DFT results

## NbIr2Ga [I4/mmm]
vdW-DF results
remark: doubtful: it includes the strain energy of another functional's geometry
E$_{form}$: -0.48 eV per atom

## monoclinic ordered Cu$_{2}$Al$_{0.5}$Ga$_{0.5}$S$_{3}$ [Cm, No. 8]
PBEsol results
E$_{form}$: -0.58 eV per atom

## monoclinic Nb$_{2}$Ti$_{2}$N$_{3}$ [C2/m, No. 12]
rSCAN results
remark: doubtful: it includes the strain energy of another functional's geometry
E$_{form}$: -1.51 eV per atom

## Sc4In3N7 [R3m]
LDA results
remark: doubtful: it includes the strain energy of another functional's geometry
E$_{form}$: -1.30 eV per atom

## tetragonal BiInPt$_{2}$Ti$_{2}$ [I$\bar{4}$2d, No. 122]
PET-MAD-S 1.6+D3(BJ) (machine-learned potential) results
E$_{form}$: -0.70 eV per atom

## Sr2EuCaMg2 [I4/mmm]
MACE-MPA-0 (machine-learned potential) results
remark: not the ground state
E$_{form}$: -0.03 eV per atom

## tetragonal Cs$_{2}$AsF$_{5}$ [I4mm, No. 107]
r2SCAN results
E$_{form}$: -2.68 eV per atom

## YCu3B2 [P6/mmm]
HSE06 results
remark: doubtful: it includes the strain energy of another functional's geometry
E$_{form}$: 0.11 eV per atom